[TASK] V_O–Se complex near the a-Al2O3/a-InGaZnO4 interface, 0.6 Å into the a-Al2O3 from interface 1 (remark: one site in one model; includes a wider rearrangement of the stack; the same calculation in HSE06 missed its lab check): trap energy ET − EV for the +2/0 transition, with respect to the a-InGaZnO4 valence band = 1.23 eV
[r²SCAN-D4//ωB97X-D3(BJ)] electron-impact ion-pair formation from gas-phase RuI2(CO)3 producing RuI2(CO)2⁻ and CO⁺ (remark: not checked against measurements): 0 K thermochemical limit for the reaction = 12.09 eV
[r²SCAN with semicore states] low-density amorphous InGaZnO4 (5.53 g/cm³), Ga atom (bonded to 5 O at 1.85 to 2.05 Å), pristine, quenched model 1 (remark: such values missed their lab check; a learned potential made the glass): ⁷¹Ga quadrupole coupling constant (C_Q) = -20.3 MHz
[r²SCAN] amorphous In-Ga-Zn-O (In:Ga:Zn = 1:2:1) (remark: a learned potential made the glass): Ga coordination number distribution, CN = 4 = 64 %, Ga coordination number distribution, CN = 5 = 34 %, Ga coordination number distribution, CN = 6 = 2 %
[r²SCAN] two H trapped at one O vacancy in amorphous In–Ga–O with an In:Ga cation ratio of 1:5, site-averaged (remark: a learned potential made the glass; not checked against measurements): lowest saddle-point energy relative to the initial site for one H hop between metals, q = 0 = 0.99 eV, lowest single-hop activation energy Ea for hydroxyl formation by one of two metal-bound H, the other staying on a metal (charge 0) = 1.20 eV, minimum elementary-step reaction barrier from two metal-coordinated H to H2 (defect charge 0) = 1.45 eV
[scalar-relativistic CCSD(T)] an isolated pair of neutral Cl and Ba atoms, lowest electronic state found, relative to the separate atoms (remark: not checked against measurements): interaction energy ΔE_int at 1.5 Å = 26.59 eV, interaction energy ΔE_int at 1.6 Å = 17.48 eV, interaction energy ΔE_int at 1.8 Å = 6.287 eV, interaction energy ΔE_int at 2 Å = 0.454 eV, interaction energy ΔE_int at 2.2 Å = -2.500 eV
[ωB97M-V//PBE0-D3(BJ)] gas-phase reaction Ti(OMe)4(SMe2) → Ti(OMe)4 + Me2S (remark: not checked against measurements): ΔH_diss(298 K) of the bond = 31.9 kJ mol⁻¹, Gibbs free energy change of the reaction at 298 K and 1 bar = -19 kJ mol⁻¹, Gibbs free energy change of the reaction at 500 K and 1 bar = -52 kJ mol⁻¹, Gibbs free energy change of the reaction at 700 K and 1 bar = -85 kJ mol⁻¹
[RPBE//rev-vdW-DF2] AlCpCl2 adsorbed on Al/Ni-terminated NiAl(110) (remark: the same calculation in rev-vdW-DF2 missed its lab check): ΔE_ads (negative for stable adsorption) = -0.31 eV, formation energy relative to Al(s), CH4(g), HCl(g) and H2(g) = 4.12 eV